First-principles data

HSE06 run on (100) Ti2Sr3O5F4 surface in No. 139, terminated by Ti2Sr3O5F4 over Ti2Sr3O5F4, from the bulk band edges finished: E_vac − E_CBM = 2.93 eV
r²SCAN run on (112) ordered Hf0.875Zr0.125O2 surface in No. 119, terminated by a half-occupied layer of O over a half-occupied layer of Hf, a half-occupied layer of O and 4 O, from the bulk band edges finished: E_vac − E_CBM = 1.70 eV